Calculated properties

Formula	Case	Functional	Remark	+2/+1 CTL referenced to the 4H-SiC VBM [eV]	+1/0 CTL referenced to the 4H-SiC VBM [eV]	0/-2 CTL referenced to the 4H-SiC VBM [eV]
a C vacancy near the interface of SiO2 on the polar faces of 4H-SiC	5.8 Å into the 4H-SiC from interface 2, the C face, (000-1), of 4H-SiC against SiO2, at a site bonded to 4 Si	HISS	one site in one model; the same calculation in HSE06 missed its lab check	1.93	2.02	3.12